Q: What does PBEsol give for ordered Mg<sub>0.25</sub>Zn<sub>0.75</sub>O in No. 25 (P = 20 GPa)?
A: The longest Mg bond length in the first coordination shell is 1.891 Å and the ΔV/V is -10.67 %.

Task: estimate the PBEsol result for MgAgN in No. 62 (uniaxial strain ε = -1.6% along [100]).
Answer: longest Mg bond length in the first coordination shell 2.245 Å and average lateral strain 0.667 %